DFT results

Task: estimate the transition-state theory with Eckart tunneling on PBE0-D3(BJ)//ωB97X-D3(BJ) result for the gas-phase protolysis NiCl2 + CH3C(O)OH → Ni(CH3C(O)O)Cl + HCl (remark: the same calculation in ωB97M-V missed its lab check on rates; overstated, as the saddle lies below the reactants).
Answer: log10 of the rate constant in cm³ molecule⁻¹ s⁻¹ (100 °C, high-pressure limit) -9.8, log10 of the rate constant in cm³ molecule⁻¹ s⁻¹ (200 °C, high-pressure limit) -10.1, log10 of the rate constant in cm³ molecule⁻¹ s⁻¹ (300 °C, high-pressure limit) -10.5 and log10 of the rate constant in cm³ molecule⁻¹ s⁻¹ (400 °C, high-pressure limit) -10.8

Task: estimate the r2SCAN-D4//ωB97X-D3(BJ) result for the gas-phase oxygen atom transfer reaction IrCl(CO)3 + N2O → IrOCl(CO)3 + N2 (remark: the same calculation in ωB97M-V missed its lab check on transition metals' reaction enthalpies; a species has a lower, rearranged form).
Answer: reaction enthalpy at 298 K 9.9 kJ/mol

Task: estimate the r2SCAN result for equiatomic iron-cobalt (space group Pm-3m) (under (110)[1-11] shear, all other stress components relaxed) (remark: not checked against measurements).
Answer: engineering shear strain at the peak stress 21 %

Task: estimate the PBEsol ΔSCF on r2SCAN+rVV10 geometries result for a Mo atom (in C5MoO5; bonded to 5 C, and to 4 Cu of the surface) of reacted Mo(CO)6 (split into C5MoO5 (on Cu) and CO (on Cu)) on bare (100)-oriented copper surface (surface coverage 0.99 nm⁻²) (remark: its lab check passed, but had no case like this; its calibration, in a metal, may not carry over; other products may be lower; less sure for a transition metal in a compound).
Answer: core-level Mo 3d5/2 binding energy (from the Fermi level, calibrated to one measured line) 227.93 eV

Q: What does HSE06 give for Mo substituting for Ti (Mo_Ti) in rutile titanium dioxide (space group P42/mnm) (net spin moment: 0 μB for charge +2, 1 μB for charge +1) (remark: depends on the cell's size; the host also self-traps holes; such values missed their lab check)?
A: The emission width at 0 K (hole capture at charge +1) is 0.49 eV.

Q: What does r2SCAN give for an O atom (bonded to 3 Ga at 1.82 to 1.93 Å) (the 2nd highest in coupling of 3 such) in amorphous Ga2O3 (quenched structure 5, no defects) (remark: such values missed their lab check; a learned potential made the glass)?
A: The quadrupole coupling C_Q of ¹⁷O is 5.36 MHz and the field-gradient asymmetry η is 0.67.

Task: estimate the PBEsol on r2SCAN geometries result for Mg on Ru's site in amorphous Ru70Ta30 (mean over sites) (remark: not checked against measurements; a learned potential made the glass).
Answer: substitution energy (against bulk Mg and bulk Ru) 0.78 eV

Q: What does r2SCAN give for the Al-Al pair (Al_Zn–Al_Zn) in zinc telluride (space group F-43m) (charge 0, Cs symmetry, atom: one of the defect's two Al, with 1 Al and 4 Te as neighbours)?
A: The single-atom (Einstein) wavenumber (stiffest axis, with all other atoms held) is 293 cm-1, the single-atom (Einstein) wavenumber (middle axis, with all other atoms held) is 291 cm-1 and the single-atom (Einstein) wavenumber (softest axis, with all other atoms held) is 203 cm-1.

Q: What does r2SCAN+rVV10 give for the reaction S-S + HBr → S-Br + H-S of one molecule with one S-S bond in a-GeS2 (typical homopolar bond of 2.06 Å, target S with 1 S and 1 Ge neighbours, departing S with 1 S and 1 Ge neighbours, making 94° with the bond) (remark: a learned potential made the glass)?
A: The calculated gap of the cell at Γ (before the molecule comes) is 1.31 eV, the calculated gap of the cell at Γ (with the molecule beside it, before it reacts) is 1.32 eV, the calculated gap of the cell at Γ (at the transition state) is 1.32 eV and the calculated gap of the cell at Γ (in the product) is 1.29 eV.

Task: estimate the rev-vdW-DF2//r2SCAN+rVV10 result for the reaction Al(NH2)* + F* + NH3(g) → Al(NH2)2* + HF(g) at a top Al atom (originally bonded to 6 F) on α-AlF3(01-12) at its sixfold site (1.92 nm² cell) (remark: not checked against measurements).
Answer: reaction energy of the ligand's uptake 0.50 eV

Q: What does PBE0-D3(BJ)/SMD//B3LYP-D4 give for the aqueous cleavage of the Si-N bond of Si(SiH3)3-NHSiH3 (a cluster model of silicon-rich nitride) by water (helped by H3PO4) (3 further explicit waters, etchant at 1 mol/L, direct path with no adduct) (remark: this method missed its lab check)?
A: The Gibbs energy of the reactant complex relative to the separated reactants (25 °C) is 28.5 kJ/mol, the Gibbs energy of the transition state relative to the separated reactants (Si-O forms, Si-N breaks and H transfer, 25 °C) is 44.8 kJ/mol and the Gibbs energy of the product complex relative to the separated reactants (25 °C) is -17.1 kJ/mol.

Q: What does DD-PBE0 give for interstitial H in amorphous In-Si oxide (In:Si = 5:1) (155-atom sample no. 3, Fermi level at the conduction band minimum, against ½H2) (remark: a learned potential made the glass; the activation energy is too high, to judge by measurements on In-Ga-Zn oxides)?
A: The lowest formation energy plus long-range migration barrier (charge +1) is 0.54 eV.

Task: estimate the DD-r2SCAN result for the Te-Sb pair (Te_Si–Sb_Si) in diamond cubic silicon (net spin moment: 0 μB for charge +1, 1 μB for charge 0) (remark: it has rearranged away from the named sites; depends on the cell's size; such values missed their lab check).
Answer: vertical emission energy if radiative (electron capture at charge +1) 0.12 eV, vertical photoionization energy (electron release from charge 0) 0.19 eV, vertical emission energy if radiative (hole capture at charge 0) 0.96 eV and vertical photoionization energy (hole release from charge +1) 1.03 eV

Task: estimate the rev-vdW-DF2 result for one zinc atom incorporated substitutionally on the tantalum sublattice 0.9 Å beneath the epsilon-TaN(10-11) surface terminated by nitrogen.
Answer: height of Zn above the clean surface's top atoms -1.11 Å, displacement of Zn from the lattice site 0.29 Å, distance from Zn to the nearest N 2.05 Å, distance from Zn to the nearest Ta 2.68 Å, Bader charge of Zn 0.42 e and largest displacement of a host atom 1.15 Å

Task: estimate the r2SCAN result for a Ga atom (bonded to 4 O; 3.65 Å from the defect) at interstitial H (charge -1; as H on metal; nearest metals Zn at 1.6 Å, Zn at 1.7 Å, In at 3.1 Å, In at 3.4 Å and Zn at 3.4 Å) in amorphous InGaZnO_x (In/Ga/Zn molar ratio 5/1/6) (remark: not checked against measurements; a learned potential made the glass; usually not the lowest form at this charge; includes a lasting rearrangement of the glass; without the cell's charged background, about 0.2 eV higher per unit of positive charge; with the core hole its sign may differ).
Answer: initial-state Ga 1s binding-energy shift (relative to its element's mean in the defect-free film) 0.16 eV and initial-state Ga 1s binding-energy shift (relative to the same atom without the defect) 0.25 eV

Task: estimate the LDA on r2SCAN+rVV10 geometries result for the short-circuited Pt/KNbO3/Pt heterostructure (tetragonal P4mm film, all layers (001)-oriented) (16 cation planes, lower termination NbO2, upper termination KO, face-centered cubic Pt epitaxially strained to the film, no intermixing, single domain, P away from the lower interface) (remark: the same calculation in HSE06 missed its lab check; a band edge is near the Fermi level in r2SCAN+rVV10, so carriers may spill into the film).
Answer: electron barrier (interface that the polarization points away from) -0.06 eV, electron barrier (interface that the polarization points toward) -0.11 eV, hole barrier (interface that the polarization points away from) 1.59 eV and hole barrier (interface that the polarization points toward) 1.63 eV